DFT results

r2SCAN meta-GGA gives tetragonal Cu₉SbAs₂S₁₂ [#121] a Bader partial charge averaged over Cu sites of 0.56 e, a Bader partial charge averaged over Sb sites of 1.46 e, a Bader partial charge averaged over As sites of 0.99 e and a Bader partial charge averaged over S sites of -0.71 e.
r2SCAN meta-GGA predicts that monoclinic CrTi₅N₆ [#12] has a Bader partial charge averaged over Cr sites of 1.55 e, a Bader partial charge averaged over Ti sites of 1.84 e and a Bader partial charge averaged over N sites of -1.80 e.
r2SCAN meta-GGA predicts that orthorhombic HfMn₄Ge₆ [#42] has a Bader partial charge averaged over Hf sites of 1.60 e, a Bader partial charge averaged over Mn sites of 0.11 e and a Bader partial charge averaged over Ge sites of -0.34 e.
r²SCAN+rVV10 gives orthorhombic BaAu₂InSe₄ [#23] a Bader partial charge averaged over Ba sites of 1.48 e, a Bader partial charge averaged over Au sites of 0.05 e, a Bader partial charge averaged over In sites of 1.13 e and a Bader partial charge averaged over Se sites of -0.68 e.
r2SCAN meta-GGA gives orthorhombic lutetium orthovanadate [#63] a Bader partial charge averaged over Lu sites of 2.29 e, a Bader partial charge averaged over V sites of 2.28 e and a Bader partial charge averaged over O sites of -1.14 e.
r2SCAN meta-GGA predicts that orthorhombic Ni₃Pt₄In [#51] has a Bader partial charge averaged over Ni sites of 0.41 e, a Bader partial charge averaged over Pt sites of -0.56 e and a Bader partial charge averaged over In sites of 1.00 e.
r2SCAN meta-GGA predicts that monoclinic Sr₃Pd₂Ge₄ [#12] has a Bader partial charge averaged over Sr sites of 1.42 e, a Bader partial charge averaged over Pd sites of -0.94 e and a Bader partial charge averaged over Ge sites of -0.59 e.
r2SCAN meta-GGA gives tetragonal Nb₆MoRh [#139] a Bader partial charge averaged over Nb sites of 0.32 e, a Bader partial charge averaged over Mo sites of -0.53 e and a Bader partial charge averaged over Rh sites of -1.41 e.
r2SCAN meta-GGA predicts that orthorhombic Zn₃In [#63] has a Bader partial charge averaged over Zn sites of -0.07 e and a Bader partial charge averaged over In sites of 0.22 e.
r²SCAN+rVV10 gives triclinic C₂₆H₂₀N₂O₂S₄ [#2] a Bader partial charge averaged over C sites of 0.10 e, a Bader partial charge averaged over H sites of 0.05 e, a Bader partial charge averaged over O sites of -1.18 e, a Bader partial charge averaged over N sites of -1.28 e and a Bader partial charge averaged over S sites of 0.30 e.
r2SCAN meta-GGA predicts that tetragonal NbMnAl₂ [#123] has a Bader partial charge averaged over Nb sites of 0.08 e, a Bader partial charge averaged over Mn sites of -0.45 e and a Bader partial charge averaged over Al sites of 0.19 e.
r²SCAN+rVV10 predicts that monoclinic HgC₄N₃H₅Cl₂ [#11] has a Bader partial charge averaged over Hg sites of 0.95 e, a Bader partial charge averaged over C sites of 0.69 e, a Bader partial charge averaged over N sites of -1.30 e, a Bader partial charge averaged over H sites of 0.26 e and a Bader partial charge averaged over Cl sites of -0.56 e.
r2SCAN meta-GGA predicts that tetragonal Ti₂Pd₃Ag [#99] has a Bader partial charge averaged over Ti sites of 1.53 e, a Bader partial charge averaged over Pd sites of -0.85 e and a Bader partial charge averaged over Ag sites of -0.51 e.
r2SCAN meta-GGA gives norsethite barium magnesium carbonate [#167] a Bader partial charge averaged over Ba sites of 1.69 e, a Bader partial charge averaged over Mg sites of 1.79 e, a Bader partial charge averaged over C sites of 2.37 e and a Bader partial charge averaged over O sites of -1.37 e.
r2SCAN meta-GGA gives G-phase Sc₆Ni₁₆Ge₇ a Bader partial charge averaged over Sc sites of 1.54 e, a Bader partial charge averaged over Ni sites of -0.46 e and a Bader partial charge averaged over Ge sites of -0.27 e.
r2SCAN meta-GGA gives PuGa3 [R-3m] a Bader partial charge averaged over Pu sites of 1.11 e and a Bader partial charge averaged over Ga sites of -0.37 e.